Calculated properties

- bixbyite Sc<sub>2</sub>O<sub>3</sub>, Al<sub>Sc</sub>–Zr<sub>Sc</sub> pair, defect charge -1, sites: Sc (6 × O at 2.12 Å) and Sc (6 × O at 2.08–2.16 Å): r2SCAN (remark: such values missed their lab check, which had only other elements) Sc 2p XPS binding energy shift from the pristine host (initial-state approximation, one atom 5.5 Å away from the defect center) -0.34 eV
- alpha-quartz SiO2 (P3221), Mg on Si's site next to Zr on Si's site, charge -2, atom: O with 1 Zr at 1.84 Å and 1 Mg at 1.92 Å, 1.8 Å from the defect: r2SCAN ground-state partial charge on oxygen from Bader analysis -1.27 e, change in O Bader charge relative to the perfect crystal 0.35 e
- zinc-blende BP (F-43m), H on P's site, charge +2, H relaxed off the site, no free-carrier scattering, 1e20 defects/cm³: r2SCAN + T-matrix and Boltzmann transport (remark: this method missed its lab check on dopants that give free carriers) average phonon-defect scattering rate at 1.5 THz due to the mass difference only 0.031 ns⁻¹, average phonon-defect scattering rate at 2 THz due to the mass difference only 0.096 ns⁻¹, average phonon-defect scattering rate at 3 THz due to the mass difference only 0.46 ns⁻¹, average phonon-defect scattering rate at 4 THz due to the mass difference only 1.4 ns⁻¹, average phonon-defect scattering rate at 6 THz due to the mass difference only 6.7 ns⁻¹, average phonon-defect scattering rate at 8 THz due to the mass difference only 26 ns⁻¹
- reconstructed amorphous InGaZnO<sub>4</sub> with OH, then OH replaced by Br at 5.2 per nm², recoil ejection of GaBr from the surface, kick along the outward normal to the group GaBr as a whole with ligands that it shared with its neighbours, which has 4 Ga-O and 1 Br-In bonds to the surface and whose Ga lies 2.33 Å below the highest atom, 1.16 nm² cell at 0 K, one trajectory after a recoil of 16.91 eV, the departing fragment being the kicked atoms with any ligands that hung on them, less any that have broken away: r2SCAN molecular dynamics (remark: a learned potential made the glass) height gained by the departing fragment at t = 11.8 fs 0.54 Å, height gained by the departing fragment at t = 23.8 fs 1.04 Å, height gained by the departing fragment at t = 37.3 fs 1.55 Å, height gained by the departing fragment at t = 50.8 fs 2.02 Å, height gained by the departing fragment at t = 65.8 fs 2.54 Å, height gained by the departing fragment at t = 80.8 fs 3.03 Å
- all-amorphous Al<sub>2</sub>O<sub>3</sub>-on-InGa<sub>3</sub>Zn<sub>2</sub>O<sub>8</sub> stack, Al atom (bonded to 4 O at 1.74 to 1.81 Å; 2.2 Å from the defect's centre; 0.2 Å into the amorphous InGa3Zn2O8 from the interface) at an O vacancy (charge +2; 0.2 Å into the amorphous InGa3Zn2O8 from the interface) in a stack: HSE06 ΔSCF (remark: atoms' shifts narrowly missed their lab check; one small model of the interface; includes a wider rearrangement of the stack; the frozen core made Al's shifts 12% off in test molecules) XPS binding-energy shift of Al 2p from the same atom's defect-free value 0.30 eV
- near-interface Ga dangling bond (3 × N back bonds) with NH<sub>2</sub> added, SiO<sub>2</sub> on polar GaN faces, in the GaN, 0.6 Å away from interface 1 with SiO<sub>2</sub>, gallium face (0001): HSE06 (remark: one site in one model; the passivant also bonds to other atoms; its depth differs with its charge) net spin magnetic moment in charge state +1 1 Bohr magnetons, peak single-atom spin from Hirshfeld population analysis, on N, in the +1 charge state 0.71 Bohr magnetons
- the gas-phase protolysis Cu(P(CH3)3)(acac) + HCl → Cu(P(CH3)3)Cl + Hacac, Hacac: acetylacetone (enol), acac: acetylacetonate: transition-state theory with Eckart tunneling on ωB97M-V//ωB97X-D3(BJ) (remark: this method missed its lab check on rates; overstated, as the saddle lies below the reactants) log10 of the per-collision reaction probability at 100 °C in the high-pressure limit -0.6, log10 of the per-collision reaction probability at 200 °C in the high-pressure limit -1.4, log10 of the per-collision reaction probability at 300 °C in the high-pressure limit -2.0, log10 of the per-collision reaction probability at 400 °C in the high-pressure limit -2.5
- monoclinic Ga<sub>2</sub>O<sub>3</sub>, vanadium at the Ga position, gallium site having 4 oxygen neighbours, mean distance 1.84 Å, excess of spin-up over spin-down worth 0 μB at charge +2 and 1 μB at charge +1, charge +1 relaxed to a metastable form: HISS + one-dimensional multiphonon theory with HSE06 coupling (remark: other routes probably dominate; such values missed their lab check badly, and real capture can be far faster) direct NMP electron capture cross section, 300 K, charge state +2 8.6e-20 cm²
- Cl-precovered Ru(0001) (5.9 Cl per nm²) with adsorbed N<sub>2</sub>, supercell area of 1.02 nm²: r2SCAN+rVV10//rev-vdW-DF2 (remark: the same calculation in rev-vdW-DF2 missed its lab check on clean surfaces) adsorption energy E<sub>ads</sub> (negative = bound) -0.85 eV, coverage-induced change in adsorption energy from the clean surface (positive if weaker) -0.01 eV
- non-crystalline In-Zn oxide of metal composition In:Zn = 1:5, Zn atom (bonded to 4 O and 1 H; to 4 O without the defect; 1.87 Å from the defect) at interstitial H (charge -1; as H on metal; nearest metals Zn at 1.6 Å, Zn at 1.9 Å, Zn at 2.1 Å, Zn at 3.0 Å and Zn at 3.1 Å): r2SCAN (remark: not checked against measurements; a learned potential made the glass; usually not the lowest form at this charge; without the cell's charged background, about 0.2 eV higher per unit of positive charge; with the core hole its sign may differ) Zn 1s binding energy shift in the initial-state approximation, relative to the Zn mean in the pristine film -0.15 eV, initial-state Zn 1s core-level binding energy shift relative to the same atom in the defect-free structure -0.04 eV
- non-crystalline Ga-Zn oxide of metal composition Ga:Zn = 5:1, O atom (bonded to 3 Ga; 3.81 Å from the defect) at interstitial H (charge -1; as a hydroxyl; nearest metals Ga at 2.4 Å, Ga at 2.5 Å, Ga at 2.9 Å, Ga at 3.0 Å and Ga at 3.2 Å): r2SCAN (remark: such values missed their lab check; a learned potential made the glass; metals trap two of the electrons; includes a lasting rearrangement of the glass) ¹⁷O QCC (C_Q) 4.92 MHz, electric-field-gradient (EFG) asymmetry η 0.86
- near-interface C_O plus H in an a-HfO<sub>2</sub>/a-InGaZnO<sub>4</sub> stack, 3.1 angstroms inside the InGaZnO<sub>4</sub> (amorphous) from interface 1: HISS (remark: one site in one model; one charge is only metastable; the glass itself may hold the carrier; its depth differs with its charge; the same calculation in HSE06 missed its lab check) E<sub>t</sub> − E<sub>v</sub> (+1/0), a-InGaZnO<sub>4</sub> 4.14 eV
- reactant complex of the gas-phase ligand exchange Mo(N(CH3)2)4 + SiH2I2 → Mo(N(CH3)2)3I + SiH2IN(CH3)2, singlet state: ωB97M-V//ωB97X-D3(BJ) (ωB97X-V for some structures) (remark: not checked against measurements) relative enthalpy at 298 K (vs. separated reactants) -45.0 kJ mol⁻¹
- SiO2 on Si0.75Ge0.25(001) strained to Si, interstitial H (charge +1; 6.8 Å into the Si0.75Ge0.25 from the interface; nearest its centre are H at 0.0 Å, Si at 1.6 Å and Ge at 1.7 Å) in a stack: PBEsol on HSE06 geometries (remark: atoms' shifts narrowly missed their lab check; one small model of the interface; the alloy is an ordered stand-in) defect-induced initial-state Si 2p CLS of a single atom at 1.6 Å from the centre of the defect 0.72 eV, defect-induced initial-state Ge 2p CLS of a single atom at 1.7 Å from the centre of the defect 0.90 eV, defect-induced initial-state Si 2p binding-energy shift averaged over 2 atoms 3.0 Å from the defect center 0.32 eV, defect-induced initial-state Ge 2p CLS of a single atom at 3.0 Å from the centre of the defect 0.40 eV, defect-induced initial-state Si 2p CLS of a single atom at 3.1 Å from the centre of the defect 0.37 eV, defect-induced Si 2p XPS binding energy shift in the initial-state approximation for the one atom of the lower-valued of 2 types located 3.2 Å from the center of the defect 0.35 eV
- diamond-cubic Ge (Fd-3m), Sb on Ge's site next to a vacancy of Ge, in its lowest form at each charge: HSE06 Ω<sub>rel</sub> for q = -2 with E<sub>F</sub> at the valence-band maximum -9.3 Å3, Ω<sub>rel</sub> for q = -2 with E<sub>F</sub> at the conduction-band minimum -25.5 Å3, minimum dE_f/dε over defect orientations for biaxial tensile strain in the (001) plane, q = -2, E<sub>F</sub> at the VBM 34 meV/%, max. slope of formation energy vs. (001) biaxial tensile strain across orientational variants of the defect, q = -2, E<sub>F</sub> = VBM 95 meV/%, strain sensitivity of the defect formation energy under [110] uniaxial tensile stress, signed minimum over orientations (q = -2, Fermi level at VBM) 4 meV/%, strain coefficient of the formation energy (tension positive) for uniaxial loading along [110] with free lateral relaxation, most positive over orientations, charge -2, Fermi level at E<sub>V</sub> 89 meV/%
- amorphous In-Ga-Zn oxide (In:Ga:Zn = 3:2:1), Ga atom (with a share of the trapped electrons; neighbours O at 1.89, 1.90 and 1.93 Å; nearest metal Zn at 2.53 Å; 1.65 Å from the defect) at an O vacancy (charge 0; the missing O was bonded to 1 In, 1 Ga and 1 Zn; nearest metals Zn at 1.5 Å, Ga at 1.7 Å, In at 2.5 Å, In at 3.1 Å and Ga at 3.4 Å): LAK ΔSCF on r2SCAN geometries (remark: not checked against measurements; a learned potential made the glass) E<sub>B</sub>(Ga 2p) − ⟨E<sub>B</sub>(Ga 2p, defect-free film)⟩ -0.53 eV